* Ni₃SiO₆ in R3, No. 146, gap: HSE06, wavelength: 589, thickness: 500: r²SCAN+U with independent particles and HSE06's gap, where absorption reaches 1 per μm (remark: by direct transitions alone, 0.05 eV above the indirect gap) photon energy at which absorption reaches 1 per μm 2.36 eV
* Cu9Sc5Se12 in Pm: r²SCAN+rVV10 formation energy -1.00 eV per atom
* Nb₃B₄Se in P6̄m2, No. 187: DFT-r2SCAN volume 11.2 Å³ per atom
* Ba₃GaN₃H₂ in P2₁, No. 4: Meep, on r²SCAN with the gap of HSE06 wire-grid extinction ratio at 193 nm 35.0 dB, wire-grid transmittance at 193 nm 27 %